{"formula": "monoclinic PtVMoSe6", "sg": "Cm, #8", "case": "two-dimensional crystal, 2 layers", "xc": "vdW-DF-cx", "work function [eV]": 5.53}
{"formula": "(100) monoclinic Pd3Ni7 surface", "sg": "C2/m, #12", "case": "12.7 Å film", "xc": "HSE06 hybrid DFT", "work function [eV]": 4.10}
{"formula": "(100) tetragonal IrB surface", "sg": "P4/nmm, #129", "case": "17.1 Å film", "xc": "HISS", "work function [eV]": 5.01}
{"formula": "(110) tetragonal V2RhPd2 surface", "sg": "I4/mmm, #139", "case": "5.7 Å film", "xc": "r2SCAN meta-GGA", "work function [eV]": 4.66}
{"formula": "FeRhAl2", "sg": "P4/mmm", "case": "(110) surface, 6.2 Å film", "xc": "DFT (PBEsol)", "work function [eV]": 4.81}
{"formula": "rhombohedral Bi2PoSe2", "sg": "R3m, #160", "case": "two-dimensional crystal, 3 layers", "xc": "rVV10", "remark": "doubtful", "work function [eV]": 6.11}
{"formula": "(110) monoclinic Mg2Pd2In3 surface", "sg": "C2/m, #12", "case": "7.8 Å film", "xc": "DFT (PBEsol)", "remark": "doubtful: the cells may differ in a second way, such as a distortion that only some of them made, so their differences needn't come from the stated change", "work function [eV]": 3.79}
{"formula": "V2MnPd8", "case": "thin film exposing the (100) face, about 13 Å thick (on the ordered crystal's own axes), with Au for the outermost Pd", "xc": "DFT (PBEsol)", "remark": "doubtful", "work function [eV]": 4.25}
{"formula": "(001) monoclinic Y3Cu4Si2 surface", "sg": "C2/m, #12", "case": "15.3 Å film", "xc": "HSE06 hybrid DFT", "remark": "doubtful: the cells may differ in a second way, such as a distortion that only some of them made, so their differences needn't come from the stated change", "work function [eV]": 2.98}
{"formula": "Ir8Ni", "sg": "I4/mmm", "case": "(110) surface, 11.4 Å film", "xc": "N12", "work function [eV]": 5.25}
{"formula": "V8Cr", "sg": "I4/mmm", "case": "(100) surface, 17.7 Å film", "xc": "HSE03", "work function [eV]": 3.73}
{"formula": "In8Sn3", "sg": "C2/m", "case": "(100) surface, 15.3 Å film", "xc": "r2SCAN meta-GGA", "remark": "doubtful: the cells may differ in a second way, such as a distortion that only some of them made, so their differences needn't come from the stated change", "work function [eV]": 3.93}
{"formula": "(100) monoclinic MnNi4Ge surface", "sg": "C2/m, #12", "case": "15.0 Å film", "xc": "r2SCAN+rVV10", "work function [eV]": 4.40}
{"formula": "(111) fcc Co surface", "case": "8.0 Å film", "lab value": "Co (fcc, Fm-3m): work function = 5 eV", "xc": "DFT (PBEsol)", "work function [eV]": 5.14}
{"formula": "(10-10) hexagonal SrCaGe surface", "sg": "P-62m, #189", "case": "6.9 Å film", "xc": "HSE03+SOC", "remark": "doubtful", "work function [eV]": 2.52}
{"formula": "Sr2Ni3", "sg": "P-3m1", "case": "(10-10) surface, 7.0 Å film", "xc": "r2SCAN meta-GGA", "work function [eV]": 2.83}